Computed values

a free-standing (110) film of 8 cation layers cut from polar orthorhombic (Pca21) HfO2, polar axis c, at -3% biaxial strain, bare / r2SCAN+rVV10 (remark: not checked against measurements) / excess energy of the equally strained parent bulk over the zero-strain bulk monoclinic polymorph (P21/c): 136.6 meV per cation
Pt2Si (I4/mmm, no. 139), tensile axis ∥ [110], all other σ_ij = 0 / DFT-r2SCAN (remark: past the peak, where the crystal may have given way) / [001] lateral strain at a longitudinal tensile strain of 2.5%: -1.9 %
bare TiN(100), inhibitor layer of hexamethyldisilazane (bound by SiMe3(NHSiMe3) → Si2C6H18N* + ½ H2), 1.78 nm² cell, 0.6 molecules per nm² / r2SCAN+rVV10 (remark: its electronic state is in doubt) / θ_vdW: 0.29 / diameter of the largest pinhole in the layer: 9.3 angstrom / average height of each molecule's highest atom above the surface: 5.6 angstrom
antiparallel bilayer of PtSe2 on HfS2 with its upper layer shifted 5/6 of the cell's long diagonal from AbC CbA stacking, sites lettered from the bottom, anions in capitals, strained to a common lattice, AbC AcB is at 1/3 / r2SCAN+rVV10 (remark: not checked against measurements) / E − E(AbC AcB): 50.41 meV per unit cell / vertical distance between the nearest atomic planes of adjacent layers: 3.464 angstrom / potential step (top vacuum minus bottom vacuum): 47.3 mV
Pt2Ga3 (P-3m1, no. 164), r2SCAN-optimized geometry / PBEsol + Boltzmann transport with a constant relaxation time (remark: the same calculation in r2SCAN missed its lab check on Hall coefficients for a constant mean free path) / ordinary R_H (B ∥ a, B → 0, 295 K): 6.58 ×10⁻¹⁰ m³/C / ordinary weak-field Hall coefficient at 295 K with the field along the c axis (negative for electron-like carriers): 4.73 ×10⁻¹⁰ m³/C / direction-averaged initial slope dρ_H/dB of the ordinary Hall resistivity at 295 K (negative if electron-like): 5.96 ×10⁻¹⁰ m³/C
Mo(110) clean surface, reaction Si2H6 → SiH3* + SiH3* (dissociative adsorption), 1.12 nm² simulation cell / r2SCAN+rVV10 / zero-point correction to E_ads before reaction: -0.08 eV / zero-point vibrational contribution to the energy of reaction, with the separated reactants as the zero of energy and the product as the final state: -0.12 eV
amorphous indium-zinc oxide (2:1 In:Zn), O atom (bonded to 4 In; 2.78 Å from the defect) at an O vacancy holding one H (charge +1; as H on metal; the missing O was bonded to 3 In; nearest metals In at 2.0 Å, In at 2.1 Å, In at 2.8 Å, In at 3.3 Å and In at 3.7 Å) / LAK on r2SCAN geometries (remark: such values missed their lab check; a learned potential made the glass) / ¹⁷O quadrupolar coupling constant C_Q: -1.39 MHz
Al3Sc (Pm-3m, no. 221), vacancy-assisted copper migration, substitutional on the Al site, paired with V_Al / optB86b-vdW on r2SCAN geometries (remark: not checked against measurements) / impurity–vacancy binding energy (positive if attractive): -0.10 eV
Cu(100) under 1.5% of biaxial compression / r2SCAN+rVV10 / d-band center ε_d (top-layer Cu, vs. E_F): -2.54 eV
RhAl (Pm-3m, no. 221), randomly placed interstitial O atoms, mean over directions with stationary atoms, 6.1 defects for every 100 sites of the host lattice / PBEsol + Kubo-Greenwood (remark: not checked against measurements) / ρ_res: 185 μΩ-cm / ρ_res/c (c = defect concentration): 30 μΩ cm per % of sites
amorphous multicomponent oxide with In, Ga and Zn cations in a mole ratio of 5:1:3, In atom (bonded to 5 O at 2.04 to 2.20 Å), undefected host, quenched structure no. 4 / HSE06 on r2SCAN geometries (remark: such values missed their lab check, which had only other elements; a learned potential made the glass) / ¹¹⁵In quadrupolar coupling constant C_Q: 435 MHz
amorphous gallium-zinc oxide (1:2 Ga:Zn), Ga atom (bonded to 5 O at 1.81 to 2.15 Å), undefected host, quenched structure no. 2 / LAK on r2SCAN geometries (remark: such values missed their lab check; a learned potential made the glass; the sign means little, as η is near 1) / ⁷¹Ga quadrupolar coupling constant C_Q: 28.0 MHz
YNiGe2 (Cmcm), r2SCAN structure, axes a < c < b / HSE06 + Boltzmann transport with a constant mean free path (remark: the same calculation in r2SCAN missed its lab check) / 1/(e·abs(mean R_H)) at 295 K: 2.54 ×10²² cm⁻³ / Hall mobility per nm of mean free path at 295 K: 1.65 cm²/(V s)
amorphous-phase InGaZnO4, Zn atom (bonded to 4 O; 3.46 Å from the defect) at an O vacancy (charge +2; the missing O was bonded to 2 In and 2 Zn; nearest metals Zn at 2.2 Å, In at 2.4 Å, In at 2.4 Å, Ga at 3.0 Å and Zn at 3.5 Å) / DFT-r2SCAN (remark: such values missed their lab check; a learned potential made the glass; includes a lasting rearrangement of the glass) / ⁶⁷Zn quadrupole coupling constant (C_Q): 33.0 MHz / asymmetry η_Q of the quadrupole coupling tensor: 0.49
rock-salt LuS / LAK (remark: not checked against measurements) / ρλ at constant λ: 9.37 ×10⁻¹⁶ Ω m²
gaseous Mo(NH2)2, name: diamidomolybdenum / B2GP-PLYP-D3(BJ)//ωB97X-D3(BJ) (remark: not checked against measurements) / first vertical ionization energy: 7.21 eV / adiabatic ionization potential: 6.80 eV
(111) fcc Rh / (010) C2/m CuAl heterojunction, bottom layer named first, 11:1 surface-cell coincidence, residual strain ≤ 2.4%, close-packed rows at 5° to those of the preceding crystal / RPBE (remark: the same calculation in r2SCAN missed its lab check; an idealized interface; a lower structure may exist) / W_a for CuAl over Rh: 3.47 J m-2
gadolinium-doped zinc blende Ga0.75Sc0.25N, 16.7 at.% on the cation sublattice, no applied stress, one SQS realization with cell contents Ga28Sc12Gd8N48 / r2SCAN+rVV10 (remark: not checked against measurements) / a-axis length: 4.716 angstrom
free pair of neutral carbon and niobium atoms, most stable electronic state found within the spin-unrestricted approach / scalar-relativistic r2SCAN / number of unpaired electrons (n_α − n_β) at r = 0.9 Å: 3 / number of unpaired electrons (n_α − n_β) at r = 1.1 Å: 1 / number of unpaired electrons (n_α − n_β) at r = 1.2 Å: 1 / number of unpaired electrons (n_α − n_β) at r = 1.3 Å: 1 / number of unpaired electrons (n_α − n_β) at r = 1.4 Å: 1
amorphous multicomponent oxide with In, Ga and Zn cations in a mole ratio of 2:1:1, Ga atom (neighbours O at 1.85, 1.89, 2.01 and 2.16 Å; nearest metal In at 3.00 Å; 1.78 Å from the defect) with the most spin in its sphere at an O vacancy (charge +1; the missing O was bonded to 1 In, 1 Ga and 1 Zn; nearest metals Ga at 1.8 Å, In at 2.3 Å, Zn at 2.6 Å, Ga at 3.4 Å and Zn at 3.5 Å) / HSE06 on r2SCAN geometries (remark: not checked against measurements; a learned potential made the glass; it may ionize in a larger cell; this method's Ga and In couplings were 30 to 70% too small in two measured radicals; the isotropic part lacks core polarization; this form is never the stable one in HSE06) / isotropic component of the ⁶⁹Ga hyperfine coupling tensor: 1863 MHz / smallest-magnitude principal value of the ⁶⁹Ga hyperfine tensor: 1809 MHz / intermediate-magnitude principal value of the ⁶⁹Ga hyperfine tensor: 1811 MHz / gallium-69 principal hyperfine parameter A of largest magnitude: 1971 MHz
clean W(110) surface, HfCl4 adsorbed on a full inhibitor layer of C6H6 (bound by C6H6 → C6H5* + ½ H2; 2.7 per nm²), 1.48 nm² periodic slab model / r2SCAN+rVV10 / shortest distance from the molecule's Hf to an inhibitor's C: 2.65 angstrom / z(Hf, precursor) − z(top heavy atom, undisturbed layer): 2.5 angstrom / adsorbate net charge from Bader analysis: -0.10 e
gaseous CoCl2(AsH3), name: (arsine)dichlorocobalt / B2GP-PLYP-D3(BJ)//ωB97X-D3(BJ) (remark: not checked against measurements) / first vertical ionization energy: 9.48 eV / EA (vertical): 2.23 eV / adiabatic electron affinity (AEA): 2.41 eV / vertical detachment energy (VDE) of the anion: 2.63 eV
a-SiO2 with a surface OH coverage of 4.1 per nm², reaction O-H* + PH3 → O-PH2* + H2, 1.45 nm² periodic slab model / HSE06-D3(BJ)//r2SCAN+rVV10 (remark: r2SCAN+rVV10 missed its lab check on barriers; one patch of a glass that a learned potential made; the slab has a lower form) / activation energy from the adsorbed state: 3.07 eV / apparent activation energy relative to the separated reactants: 2.51 eV
a single Ir adatom on Ir(111) with Zn in a quarter of its top layer / RPBE (remark: the same calculation in r2SCAN+rVV10 missed its lab check on metal adatoms; the added element's arrangement is assumed) / ΔE_ads from the free atom (negative = exothermic): -5.216 eV